First-principles data

At the HSE06 on r²SCAN geometries level, an In atom (neighbours O at 2.12, 2.14, 2.20 and 2.25 Å; H at 1.87 Å; nearest metal Zn at 2.98 Å; 1.87 Å from the defect) at an O vacancy holding one H (charge +1; as H on metal; the missing O was bonded to 2 In and 2 Zn; nearest metals In at 2.0 Å, Zn at 2.2 Å, Zn at 2.2 Å, In at 2.6 Å and Zn at 3.2 Å) in amorphous InGaZnO4 (remark: such values missed their lab check, which had only other elements; a learned potential made the glass) shows a ¹¹⁵In C_Q of 297 MHz and a ηQ of 0.39.